Computed values

Crystal	Space group	Case	Functional	Remark	Largest principal self-force constant with all other atoms frozen [eV/Å²]	Self-force constant along the middle principal axis with the rest of the lattice frozen [eV/Å²]	on-site force constant along the softest direction (all other atoms fixed) [eV/Å²]
diamond-cubic Ge	Fd-3m	O_i-S_Ge pair, at the measured lattice, charge +1, Cs symmetry, atom: the defect's S, with 4 Ge and 1 O as neighbours	r2SCAN	the cell may be too small	10.1	4.23	3.20
alpha-quartz SiO2	P3221	Li_i, charge +1, C2 symmetry, atom: the defect's Li, with 4 O and 2 Si as neighbours	r2SCAN	-	9.48	3.42	2.33